1. substitutional Co on the Al sublattice at the (211) twin boundary in θ-CuAl2, Al-site substitution, d = 0.9 Å from the GB plane, GB area per solute 0.74 nm²: r2SCAN (remark: not checked against measurements) energy change on moving the solute from a substitutional site in bulk CuAl2 to the segregation site -0.44 eV